Simulation summary

formula, symmetry, system, method, remark, result
CaAg2GeSi, I4mm, -, HSE06, -, calculated band gap 0.00 eV
tetragonal Ca₂Zn₄Ga₃Si, "P4̄m2, no. 115", "neutral Ca-site vacancy, supercell size: 30 atoms", HSE06, doubtful, density of states within about 0.4 eV of the Fermi level 0.291 states/eV per atom
thortveitite-type scandium pyrogermanate, "C2/m, no. 12", "Ga at the Ge position, substituted fraction x = 1/6", HSE06, -, calculated widest gap near the Fermi level 5.023 eV; calculated gap between filled and empty levels 0.093 eV; net spin moment of the cell 1 μB; largest spin moment on one atom 0.402 μB
Ta3NbN4O4, Cm, -, MACE-MPA-0 (machine-learned potential), -, bulk modulus 199 GPa